First-principles data

compound	symmetry	functional	remark	energy of mixing from Al4PtNi and Al4CoNi in the Cmmm structure [meV/atom]
Ni2PtCoAl8	C2/m, #12	WC	doubtful: it includes the strain energy of another functional's geometry	24.06